DFT results

Task: estimate the TASK on r²SCAN geometries result for bulk Ge (Fd-3m) containing C_Ge defects at a site fraction of 0.781% (3.4×10²⁰ cm⁻³) (periodically repeated neutral dopants, lattice constants fixed at the undoped r2SCAN values, no SOC, L-point conduction band edge) (remark: not checked against measurements).
Answer: dopant-induced shift of the lowest CBM sublevel -0.522 eV, spectral weight of the lowest sublevel of the split CBM 7 %, shift with doping of the next-to-lowest level of the split conduction band minimum (CBM) -0.030 eV and spectral weight of the second-lowest level of the split conduction band edge 83 %

Q: What does RPBE//rev-vdW-DF2 give for SiClCH3(ads) → SiCH3(ads) + Cl(ads) on the Ni(111) surface?
A: The activation energy from the adsorbed reactant is 0.17 eV.